Calculated properties

Task: estimate the r2SCAN on HSE06 geometries result for Al on B's site next to Be on B's site in h-BN (P63/mmc) (at the measured lattice, charge 0, spin 1/2, about C1 symmetry, nucleus: N with 3 B at 1.43 to 1.47 Å, 2.4 Å from the atom with the most spin).
Answer: ¹⁴N quadrupole coupling constant e²qQ/h 0.58 MHz and Voronoi spin population of the atom 0.046 electrons

Task: estimate the harmonic transition-state theory on RPBE//rev-vdW-DF2 result for the reaction Ru(Me-amd)2(CO)2* → Ru(CH3NC(CH3)NCH2)(Me-amd)(CO)2* + H* on Ru(0001) precovered with 13.2 Al per nm² (1.59 nm² cell, Me-amd: N,N'-dimethylacetamidinate) (remark: the barrier may be too high, as the path starts above the reactants' lowest state; the surface itself rearranges; the layer rearranges into a higher form than its reference, and a lower one may exist; the search may have missed a lower arrangement of the layer; may be too fast, as any rise to the separated fragments isn't counted; the reactant is unbound in this method, so this means little).
Answer: log10 of the rate constant of the forward reaction in s⁻¹ at 200 °C -11.2, log10 of the rate constant of the forward reaction in s⁻¹ at 300 °C -7.1 and log10 of the rate constant of the forward reaction in s⁻¹ at 400 °C -4.2